Calculated properties

- Ga3AlP2As2 (Cm, monoclinic), (010)-oriented surface, 6.0 Å thin film: DFT-PBE electron affinity 4.86 eV
- stishovite (silica) (P42/mnm, tetragonal), (110)-oriented surface, 9.0 Å thin film: DFT-PBE electron affinity 4.32 eV [lab value: SiO2 (amorphous): electron affinity 0.9 eV (300 K, approximate)]
- indium antimonide (InSb), (110) film, thickness of about 12 Å, with substitution of the outermost Sb by Bi: DFT-PBE electron affinity 3.64 eV
- germanium carbide (GeC) (P-6m2, hexagonal), sheet, 1L: rev-vdW-DF2 electron affinity 2.96 eV
- BeZnSnGeP4 (I-4), (100) surface, 13.5 Å film: revPBE electron affinity 4.60 eV
- Mg3SSe2 (P-3m1, trigonal), (10-10)-oriented surface, 9.8 Å thin film: DFT (LDA) electron affinity 4.05 eV
- Ga8Te3SeS4, sheet: DFT (LDA) (remark: doubtful) electron affinity 4.45 eV
- ordered AlSe0.5S0.5, Bi_{S} in a sheet, 1-in-8 replacement: HSE06@PBE (remark: doubtful) electron affinity 4.89 eV
- α-tin monosulfide (Pnma, orthorhombic), sheet, 2 monolayers: rVV10 electron affinity 3.49 eV [lab value: SnS (Pnma): electron affinity 3.65 eV (single crystal, 300 K, XPS and IPES)]
- alpha-lithium aluminate (R-3m, rhombohedral), (11-20)-oriented surface, 8.5 Å thin film: DFT-PBE electron affinity 2.35 eV
- BiSi2NbO8 (I-4m2, tetragonal), (100)-oriented surface, 10.3 Å thin film: DFT-PBE electron affinity 4.77 eV
- rocksalt barium selenide, (001)-oriented surface, 6.6 Å thin film: HSE06@PBE electron affinity 1.81 eV [lab value: BaSe (cubic, Fm-3m): electron affinity 0.95 eV (298 K)]
- beta-GaSe (P63/mmc), sheet, 2 layers: LAK electron affinity 3.58 eV [lab value: GaSe (phase not stated): electron affinity 3.35 eV]
- SnGeSb4Te8 (C2/m), sheet, 2 layers: rev-vdW-DF2 electron affinity 4.45 eV
- t-tellurium, (0001)-oriented surface, 6.0 Å thin film: DFT-PBE electron affinity 5.17 eV [lab value: Te (P3121): electron affinity 4.44 eV (298 K)]
- 4H-CdI2 (P63mc), sheet, 1 layer: DFT (LDA) electron affinity 4.03 eV